Simulation summary

Compound, System, Functional, Remark, Result
MeOH adsorbed on bare Ni(111), "coverage 1.20 per nm², intact", r2SCAN+rVV10, -, deformation energy of the surface 0.06 eV; deformation energy of the adsorbate 0.02 eV; interaction energy of the deformed adsorbate and surface -0.83 eV; nonlocal dispersion term of the adsorption energy -0.23 eV; zero-point energy change on adsorption 0.04 eV; highest harmonic wavenumber of the adsorbate 3692 cm-1
adsorbed Cl atom on the bare (110) surface of RuO2, coverage 0.85 per nm², r2SCAN+rVV10, the slab's magnetism is unchecked; the slab's magnetism is probably much exaggerated, deformation energy of the surface 0.28 eV; interaction energy of the deformed adsorbate and surface -3.26 eV; nonlocal dispersion term of the adsorption energy -0.18 eV; zero-point energy change on adsorption 0.03 eV; highest harmonic wavenumber of the adsorbate 356 cm-1
SiH4 adsorbed on silicon (100)-(2×1) terminated with one Br per dimer atom, "coverage 0.85 per nm², intact", r2SCAN+rVV10, -, deformation energy of the surface 0.00 eV; deformation energy of the adsorbate 0.00 eV; interaction energy of the deformed adsorbate and surface -0.15 eV; nonlocal dispersion term of the adsorption energy -0.10 eV; zero-point energy change on adsorption 0.02 eV; highest harmonic wavenumber of the adsorbate 2242 cm-1
benzaldehyde adsorbed on bare monoclinic WO3(001), "coverage 0.92 per nm², intact", r2SCAN+rVV10, -, deformation energy of the surface 0.25 eV; deformation energy of the adsorbate 0.06 eV; interaction energy of the deformed adsorbate and surface -1.73 eV; nonlocal dispersion term of the adsorption energy -0.34 eV
adsorbed BiCl3 on bare Cu(111), "coverage 1.14 per nm², intact", r2SCAN+rVV10, "at best metastable, as a reacted form is lower in r2SCAN+rVV10", deformation energy of the surface 0.05 eV; deformation energy of the adsorbate 0.38 eV; interaction energy of the deformed adsorbate and surface -1.18 eV; nonlocal dispersion term of the adsorption energy -0.55 eV; zero-point energy change on adsorption -0.01 eV; highest harmonic wavenumber of the adsorbate 235 cm-1
"acetone adsorbed on bare CoSi2(111), ending in a Si-Co-Si trilayer", "coverage 0.91 per nm², intact", r2SCAN+rVV10, a bond of the surface opens, deformation energy of the surface 1.22 eV; deformation energy of the adsorbate 2.75 eV; interaction energy of the deformed adsorbate and surface -5.22 eV; nonlocal dispersion term of the adsorption energy -0.27 eV
"H2O adsorbed on hydroxylated β-Ga2O3(010), with 5.8 terminal OH and 5.8 bridging OH per nm²", "coverage 0.73 per nm², intact", r2SCAN+rVV10, -, deformation energy of the surface 0.40 eV; deformation energy of the adsorbate 0.02 eV; interaction energy of the deformed adsorbate and surface -1.40 eV; nonlocal dispersion term of the adsorption energy -0.16 eV; zero-point energy change on adsorption 0.14 eV; highest harmonic wavenumber of the adsorbate 3543 cm-1
SiH3(NMe2) adsorbed on bare Al(111), "coverage 0.91 per nm², intact", r2SCAN+rVV10, -, deformation energy of the surface 0.25 eV; deformation energy of the adsorbate 0.22 eV; interaction energy of the deformed adsorbate and surface -1.12 eV; nonlocal dispersion term of the adsorption energy -0.34 eV